With r2SCAN+rVV10, we obtain for the (001) surface of As2TeSe2 [C2/m] (ending in As over Se and Te, from the bulk band edges) an electron affinity of 4.2 eV.